According to r2SCAN, Bi_Ge or Bi_Si at the Si₀.₇₅Ge₀.₂₅/Si(001) interface (1.69×10¹⁴/cm²) (remark: the alloy is an ordered stand-in) has a segregation energy (from the interior of Si) of -0.04 eV, a segregation energy (from the interior of Si0.75Ge0.25) of 0.00 eV and a partition energy (inside Si0.75Ge0.25 less inside Si) of -0.04 eV.

According to r2SCAN, S in place of Si at the interface of CoSi2(110) on Si(110) (0.8×10¹⁴ per cm²) (remark: the contact is strongly strained; an idealized interface; this method failed its lab check) has a segregation energy (from the interior of Si) of -1.39 eV and a segregation energy (from the interior of CoSi2) of -0.71 eV.